amorphous MoO3, OH coverage 4.1 nm⁻² (native MoOx model), reaction C6H11O* + H2 → C6H12O + H* at a full inhibitor layer of 3-hexyne (bound by hexyne + H* → C6H11*; 2.7 per nm²), 1.46 nm² surface unit cell, gas-phase pressure of 10 Pa
functional: transition-state theory on rev-vdW-DF2//r2SCAN+rVV10
remark: r2SCAN+rVV10 missed its lab check on layers' densities and losses; one patch of a glass that a learned potential made; with estimated vibrations
log10 of the rate constant of the reaction from the adsorbed state in s⁻¹ (250 °C): -8.9